r2SCAN+D4 gives H<sub>3</sub>SBr (R3m, no. 160) a theoretical bandgap of 4.9 eV. PBEsol gives calcium telluride (P6<sub>3</sub>/mmc, no. 194) (uniaxial strain ε = +0.5% along [1-100]) (remark: without LO-TO splitting) an ω<sub>max</sub>(Γ) of 251 cm^-1. HSE06 predicts that Ir<sub>2</sub>HfSc (C2/m, no. 12) has a density of states within about 0.4 eV of the Fermi energy of 0.299 states/eV per atom. r2SCAN gives Zn<sub>3</sub>RuLa<sub>2</sub> (R-3m, no. 166) a density of states within about 0.2 eV of the Fermi energy of 0.766 states/eV per atom, a direction-averaged Drude plasma frequency of 4.189 eV, an ab-plane unscreened plasma frequency of 4.465 eV, an intraband plasma energy for polarisation parallel to the c axis of 3.573 eV, a (ρλ)_avg over directions of 11.87 10⁻¹⁶ Ω m² and a bulk resistivity × MFP, basal plane of 11.01 10⁻¹⁶ Ω m². EAM (force field) predicts that Ni<sub>4</sub>Pd<sub>3</sub>Co (P4/mmm, no. 123) (remark: without LO-TO splitting) has an ω<sub>max</sub>(Γ) of 280 cm^-1. PBEsol predicts that gallium niobate (C2/m, no. 12) has an average high-frequency dielectric constant of 4.574 and a n<sub>∞</sub> (orientational average) of 2.139. PBEsol gives NbPt3 (P4/mmm) (on the lattice of MoPt3) a density of states within about 0.2 eV of the Fermi energy of 0.765 states/eV per atom, an average Fermi velocity of 5.671 10⁵ m/s, a direction-averaged Drude plasma frequency of 7.272 eV, an ab-plane unscreened plasma frequency of 8.165 eV, an intraband plasma energy for polarisation parallel to the c axis of 5.028 eV and a (ρλ)_avg over directions of 6.282 10⁻¹⁶ Ω m². PBEsol predicts that CoPtNi (Imm2) has a polycrystalline Poisson's ratio ν (Hill average) of 0.303, a longitudinal acoustic velocity (polycrystalline average) of 5.265 km/s, a polycrystalline shear wave velocity of 2.799 km/s and an elastic Debye temperature θ<sub>D</sub> of 405.4 K.